Simulation summary

baddeleyite-type hafnium(IV) oxide, Ta_Hf–Ba_Hf; r²SCAN (remark: the host may rearrange around Ba_Hf–Ta_Hf(+1)); metastable (+1/0) donor level above the valence band: 0.53 eV
baddeleyite (zirconium(IV) oxide), Mg_Zr–Al_Zr; HSE06; metastable (-2/-3) triple acceptor level above the valence band: 1.65 eV; metastable (-2/-3) triple acceptor level below the conduction band: 3.56 eV
α-quartz silicon(IV) oxide in P3221, no. 154, Li_i–Ga_Si; r²SCAN (remark: Ga_Si–Li_i(-2) can rearrange into a lower defect; the host may rearrange around Ga_Si–Li_i(-2); some electrons of Ga_Si–Li_i(-2) may be the host's own; Ga_Si–Li_i can rearrange into a lower defect); metastable (-1/-2) double acceptor level above the valence band: 5.81 eV
hafnium zirconate in Pc, no. 7, V_O–V_Hf, ordered alloy; r²SCAN; metastable (-1/-2) double acceptor level above the valence band: 0.62 eV
monoclinic gallium sesquioxide, Ga_i–N_O; HSE06 (remark: N_O–Ga_i(+4) may not be converged); metastable (+4/+3) transition level above the valence band: 0.93 eV; metastable (+4/+3) transition level below the conduction band: 3.25 eV
α-aluminum(III) oxide, Cl_O–C_Al; HSE06 (remark: C_Al–Cl_O(-2) can rearrange into a lower defect; C_Al–Cl_O(-2) has rearranged away from the named sites; C_Al–Cl_O can rearrange into a lower defect); metastable (-1/-2) double acceptor level above the valence band: 5.19 eV; metastable (-1/-2) double acceptor level below the conduction band: 2.91 eV
zincblende gallium monoarsenide, O_As; r²SCAN (remark: the host may rearrange around O_As(-1)); metastable (0/-1) acceptor level above the valence band: 0.70 eV